Computed values

According to r2SCAN+D3(BJ), PbSeTeZn in #25 (fixed CdZnSeTe cell) has a D(E) averaged from about 0.2 eV below to about 0.2 eV above E_F of 0.205 states/eV per atom and an avg. Fermi velocity v_F of 6.194 10⁵ m/s.
According to PBEsol, AlNbRu2 in #123 has a D(E) averaged from about 0.2 eV below to about 0.2 eV above E_F of 0.312 states/eV per atom and an avg. Fermi velocity v_F of 4.411 10⁵ m/s.
According to rSCAN, IrPdGe in P63/mmc (on the lattice of IrNiGe) has a D(E) averaged from about 0.2 eV below to about 0.2 eV above E_F of 0.436 states/eV per atom.
According to LDA, CoRu3 in #44 (+1.5% strain applied along the [010] axis) has a D(E) averaged from about 0.2 eV below to about 0.2 eV above E_F of 1.140 states/eV per atom, an avg. Fermi velocity v_F of 3.695 10⁵ m/s and a highest spin magnetic moment among all atomic sites of 0.000 μ_B.
According to PBEsol, C3Nb2Ta in #71 (-1.5% strain applied along the [001] axis) has a D(E) averaged from about 0.2 eV below to about 0.2 eV above E_F of 0.329 states/eV per atom, a strain energy per atom of 4.032 meV/atom and a uniaxial normal stress (compression negative) of -7.850 GPa.
At the PBEsol level, a sheet of NbWSe4 (+1% biaxial strain in its plane) shows a D(E) averaged from about 0.2 eV below to about 0.2 eV above E_F of 0.556 states/eV per atom, a strain energy per atom of 2.076 meV/atom and an avg. in-plane σ_2D (tension > 0) of 1.224 N/m.
According to AM05, Re7W3 in #156 has a D(E) averaged from about 0.2 eV below to about 0.2 eV above E_F of 0.925 states/eV per atom.
According to r2SCAN, CdInSeTe in #123 has a D(E) averaged from about 0.2 eV below to about 0.2 eV above E_F of 0.218 states/eV per atom and an avg. Fermi velocity v_F of 11.26 10⁵ m/s.
At the r2SCAN level, AgNi in P4/mmm (+2.4% uniaxial strain along [001]) shows a D(E) averaged from about 0.2 eV below to about 0.2 eV above E_F of 0.991 states/eV per atom, an avg. Fermi velocity v_F of 3.604 10⁵ m/s, a degree of spin polarisation around E_F of -66.35 % and a highest spin magnetic moment among all atomic sites of 0.427 μ_B.
According to r2SCAN+rVV10, NiGeSe2 in P4mm (remark: doubtful) has a D(E) averaged from about 0.2 eV below to about 0.2 eV above E_F of 0.269 states/eV per atom.
According to PBEsol, S2Ta in #58 has a D(E) averaged from about 0.2 eV below to about 0.2 eV above E_F of 0.536 states/eV per atom.
According to PBEsol, Hf5Te4 in #87 has a D(E) averaged from about 0.2 eV below to about 0.2 eV above E_F of 0.517 states/eV per atom.
At the SCAN level, LaY in #187 (ε_biax = +1.2% in the (0001) plane) shows a D(E) averaged from about 0.2 eV below to about 0.2 eV above E_F of 1.902 states/eV per atom, an avg. Fermi velocity v_F of 2.699 10⁵ m/s, a strain energy per atom of 1.505 meV/atom and a mean in-plane normal stress in the tension-positive convention of 0.658 GPa.
At the BLYP level, SrHf7 in Pmm2 (+2.25% biaxial strain in the (001) plane) shows a D(E) averaged from about 0.2 eV below to about 0.2 eV above E_F of 0.970 states/eV per atom, a strain energy per atom of 11.11 meV/atom and a mean in-plane normal stress in the tension-positive convention of 3.142 GPa.
According to r2SCAN, S4VZr in #187 (+1% biaxial strain in (0001), no Poisson relaxation) has a D(E) averaged from about 0.2 eV below to about 0.2 eV above E_F of 0.174 states/eV per atom, a degree of spin polarisation around E_F of 40.21 % and a highest spin magnetic moment among all atomic sites of 1.085 μ_B.
At the LDA level, CaCu5-type Cu5Y in #191 shows a D(E) averaged from about 0.2 eV below to about 0.2 eV above E_F of 0.559 states/eV per atom.